Simulation summary

crystal; symmetry; case; method; remark; result
FeS; -; Li substituting for Fe in a sheet, 25% Li; DFT (r2SCAN); doubtful; "density of states within about 0.4 eV of the Fermi level 0.292 states/eV per atom; spin polarisation near the Fermi level -68.39 %; net spin moment of the cell 2.883 μB; largest spin moment on one atom 2.352 μB"
Hf3ZrO8; P-4m2; Ta substituting for Zr, 1 in 4; revPBE; -; "net spin moment of the cell 1 μB; largest spin moment on one atom 0.693 μB"